compound  space group  system  theory  remark  result
PbBaGe2O6  Fm-3m, No. 225  -  r²SCAN  doubtful: the gap is so narrow that the bands may be crossed or inverted  computed band gap 0.0 eV
MgPbIn2Cl6  R-3, No. 148  -  r²SCAN  -  mean electron effective mass 0.66 m_e
CoCa8  Fm-3m, No. 225  uniaxial ε_[110] = +1.5%, ε⊥ = 0  GGA-PBEsol  doubtful  density of states within about 0.2 eV of the Fermi level 0.789 states/eV per atom
SiMnSe4  C2/m  -0.5% biaxial strain in the (100) plane  r²SCAN+rVV10  -  net magnetic moment 0.5 μB/atom
MgGa2SSe3  P1  +2% uniaxial strain along [001]  HSE  doubtful: two programs disagree under PBEsol  shortest distance from Ga to its first shell of neighbours 2.301 Å
Fe4O5  Cmcm, No. 63  -  HSE  not the ground state  density of states within about 0.4 eV of the Fermi level 0.130 states/eV per atom; spin polarisation near the Fermi level -100 %; largest spin moment on one atom 4.039 μB
Cd2CaK2Te4  C2/m, No. 12  cell parameters taken from K2SrCd2Te4  HSE  -  computed smallest direct gap 2.095 eV
KCoGaF6  P312  -  BEEF-vdW  -  volume 16 Å³/atom
TaNbN  Cm  +0.75% biaxial strain in the (001) plane  PET-OMAD-S (machine-learned potential)  -  volume 13 Å³/atom
MoHf2SiC4  P3m1, No. 156  -  r²SCAN  -  reflectance at 589 nm 28.77 %; refractive index at 589 nm 3.039; extinction coefficient at 589 nm 0.868; refractive index at 193 nm 2.074; extinction coefficient at 193 nm 2.102
ZnNa2GeTe4  I-4, No. 82  cell parameters taken from Na2ZnSnTe4  HSE  -  computed band gap 2.0 eV
AsSO  I4/mmm, No. 139  -  DFT-LDA  -  lowest optical phonon at the zone centre (negative if imaginary) -139.6 cm⁻¹